We ran r2SCAN+SOC on tetragonal CuCoAs [P4/nmm] and found that its orbital moment of Co for c-axis magnetisation is 0.006 Bohr magnetons and its cobalt orbital moment m_orb for S ∥ a is 0.016 Bohr magnetons.
We ran r2SCAN+SOC on LaCo5Zn7 [Imm2] and found that its orbital moment of La for c-axis magnetisation is -0.005 Bohr magnetons.
When monoclinic iron platinum (FePt) [C2/m] is calculated with r2SCAN+SOC, the Fe orbital moment for magnetization along [−0.46 0 1] is 0.078 Bohr magnetons, the Pt orbital moment for magnetization along [−0.46 0 1] is 0.074 Bohr magnetons, the Fe orbital moment for magnetization along the b axis is 0.059 Bohr magnetons and the Pt orbital moment for magnetization along the b axis is 0.092 Bohr magnetons.
When hexagonal Mn₃Ti₃SiAs₂ [P6̄2m] is calculated with r2SCAN+SOC, the orbital moment of Ti for c-axis magnetisation is -0.014 Bohr magnetons, the orbital moment of Mn for c-axis magnetisation is 0.017 Bohr magnetons, the orbital moment of Si for c-axis magnetisation is 0.000 Bohr magnetons, the manganese orbital moment m_orb for S ∥ a is 0.017 Bohr magnetons and the silicon orbital moment m_orb for S ∥ a is -0.002 Bohr magnetons.
We ran r2SCAN+SOC on tetragonal Pt₅MnSb [P4/mmm] and found that its orbital moment of Mn for c-axis magnetisation is 0.032 Bohr magnetons, its orbital moment of Sb for c-axis magnetisation is 0.000 Bohr magnetons, its μ_orb of Mn (spins ∥ [110]) is 0.023 Bohr magnetons and its μ_orb of Sb (spins ∥ [110]) is -0.004 Bohr magnetons.
We ran r2SCAN+SOC on orthorhombic Ru₆CrTi₅ [Immm] and found that its Cr orbital moment for magnetization along the b axis is 0.013 Bohr magnetons and its orbital moment of Cr for c-axis magnetisation is 0.006 Bohr magnetons.
We ran r2SCAN+SOC on tetragonal Ni₃MnY₂P₄ [P4̄m2] and found that its orbital moment of Mn for c-axis magnetisation is 0.007 Bohr magnetons and its manganese orbital moment m_orb for S ∥ a is 0.021 Bohr magnetons.
We ran r2SCAN+SOC on tetragonal Ir₃Co [I4/mmm] and found that its orbital moment of Co for c-axis magnetisation is 0.046 Bohr magnetons and its μ_orb of Co (spins ∥ [110]) is 0.089 Bohr magnetons.
We ran r2SCAN+SOC on YZrFe8B2 [P6/mmm] and found that its orbital moment of Y for c-axis magnetisation is -0.005 Bohr magnetons, its orbital moment of Zr for c-axis magnetisation is -0.021 Bohr magnetons, its yttrium orbital moment m_orb for S ∥ a is -0.005 Bohr magnetons and its zirconium orbital moment m_orb for S ∥ a is -0.030 Bohr magnetons.
We ran r2SCAN+SOC on EuReH9 [P63/mmc] and found that its orbital moment of Eu for c-axis magnetisation is -0.008 Bohr magnetons and its europium orbital moment m_orb for S ∥ a is -0.022 Bohr magnetons.
When tetragonal Fe₂YGe₂ [I4/mmm] is calculated with r2SCAN+SOC, the orbital moment of Fe for c-axis magnetisation is 0.068 Bohr magnetons and the iron orbital moment m_orb for S ∥ a is 0.070 Bohr magnetons.
When tetragonal Pt₆MnSc [P4/mmm] is calculated with r2SCAN+SOC, the orbital moment of Sc for c-axis magnetisation is 0.012 Bohr magnetons, the orbital moment of Mn for c-axis magnetisation is 0.026 Bohr magnetons, the μ_orb of Sc (spins ∥ [110]) is 0.009 Bohr magnetons and the μ_orb of Mn (spins ∥ [110]) is 0.025 Bohr magnetons.